Simulation summary

Within DFT-r2SCAN, Heusler NbRu$_2$Al (at p = 12 GPa) is found to have a density of states within about 0.2 eV of the Fermi energy of 0.053 states/eV per atom. ScH$_2$ (space group Fm-3m, #225) (in the TiH$_2$ lattice) was studied in DFT-PBEsol, where its density of states within about 0.2 eV of the Fermi energy equals 0.189 states/eV per atom and its average v$_F$ equals 6.541 10⁵ m/s. Within DFT (LDA), B2 MgLa (space group Pm-3m, #221) is found to have a density of states within about 0.2 eV of the Fermi energy of 0.945 states/eV per atom and an average v$_F$ of 3.985 10⁵ m/s. CaCu2Si2 (space group I4/mmm) was studied in DFT (LDA), where its density of states within about 0.2 eV of the Fermi energy equals 0.297 states/eV per atom. Within DFT-PBE, NbW$_3$ (space group Pm-3m, #221) (in the NbIr$_3$ lattice) is found to have a density of states within about 0.2 eV of the Fermi energy of 1.281 states/eV per atom, an average v$_F$ of 3.988 10⁵ m/s, an elastic tensor component C$_{12}$ of 563.7 GPa and an elastic tensor component C$_{44}$ of -197.2 GPa. Within DFT-r2SCAN, α-MoB$_2$ (space group P6/mmm, #191) (at p = 16 GPa) is found to have a density of states within about 0.2 eV of the Fermi energy of 0.446 states/eV per atom, an average v$_F$ of 7.097 10⁵ m/s, a direction-averaged Drude plasma frequency of 8.786 eV, an ω$_p$ (basal plane) of 8.402 eV, a c-axis unscreened plasma energy of 9.509 eV and a direction-averaged ρλ of 5.000 10⁻¹⁶ Ω m². VWCO (space group R3m, #160) was studied in DFT (LDA), where its density of states within about 0.2 eV of the Fermi energy equals 0.536 states/eV per atom and its average v$_F$ equals 4.169 10⁵ m/s. Within DFT (LDA), tetragonal LaC2 (space group I4/mmm) is found to have a density of states within about 0.2 eV of the Fermi energy of 0.330 states/eV per atom and an average v$_F$ of 7.487 10⁵ m/s.